Simulation summary

Compound; Space group; Case; Functional; Result; experiment
trigonal Pt2TiSe4Te2; P-3m1; -; rVV10; "DOS near EF (about ±0.2 eV) 0.404 states/eV per atom; electron spin polarization in an energy window around EF 50.48 %; maximum site-projected spin moment 0.306 Bohr magnetons"; -
tetragonal niobium arsenide; P4/nmm; -; DFT-r2SCAN; "DOS near EF (about ±0.2 eV) 0.414 states/eV per atom; Fermi-surface average of vF 3.789 10⁵ m/s; orientationally averaged unscreened plasma frequency 3.991 eV; unscreened plasma energy in the basal plane 4.571 eV; intraband plasma frequency ωp (E ∥ c) 2.446 eV; (ρλ)_avg over directions 17.45 10⁻¹⁶ Ω m²"; -
tetragonal In2AlMg; I-4m2; (001) biaxial strain, ε = -3%; DFT-r2SCAN; "DOS near EF (about ±0.2 eV) 0.376 states/eV per atom; Fermi-surface average of vF 13.64 10⁵ m/s; mean in-plane stress σ∥ (positive = tensile) -0.961 GPa"; -
tetragonal NiRh2YB; P4/mmm; -; r2SCAN+SOC; DOS near EF (about ±0.2 eV) 0.062 states/eV per atom; -
tetragonal InRhHf4; P4/mmm; (001) biaxial strain, ε = -2.4%; DFT-r2SCAN; "DOS near EF (about ±0.2 eV) 0.627 states/eV per atom; E_strain 7.611 meV/atom; mean in-plane stress σ∥ (positive = tensile) -2.415 GPa"; -
rhombohedral Ga2PtSr; R-3m; -; rev-vdW-DF2; "DOS near EF (about ±0.2 eV) 0.772 states/eV per atom; Fermi-surface average of vF 4.396 10⁵ m/s"; -
orthorhombic AlCu; Pmmm; using the PtAl cell parameters; DFT-r2SCAN; DOS near EF (about ±0.2 eV) 0.346 states/eV per atom; -
orthorhombic IrTi; Pmma; -; optB86b-vdW; "DOS near EF (about ±0.2 eV) 0.851 states/eV per atom; Fermi-surface average of vF 4.117 10⁵ m/s"; -
cubic Ga2RhRu; Fm-3m; -; TM; DOS near EF (about ±0.2 eV) 0.276 states/eV per atom; -
TiIrCoAl; F-43m; on the lattice of HfIrCoAl; DFT-HSE06; "DOS near EF (about ±0.2 eV) 0.227 states/eV per atom; electron spin polarization in an energy window around EF 100 %; maximum site-projected spin moment 1.738 Bohr magnetons"; -
orthorhombic AuPtBa2; Amm2; -; DFT-r2SCAN; "DOS near EF (about ±0.2 eV) 0.542 states/eV per atom; Fermi-surface average of vF 5.265 10⁵ m/s"; -
Mn2As; P4/nmm; +3% uniaxial strain along [100], other dimensions held; DFT-HSE06; "DOS near EF (about ±0.2 eV) 0.187 states/eV per atom; electron spin polarization in an energy window around EF -15.75 %; maximum site-projected spin moment 4.466 Bohr magnetons; E_strain 6.206 meV/atom; applied uniaxial stress (σ > 0 for tension) 3.575 GPa"; unstrained Mn2As (Cu2Sb (C38) type, P4/nmm): ordered moment = 3.5 μB (for Mn, 298 K, B site, neutron diffraction)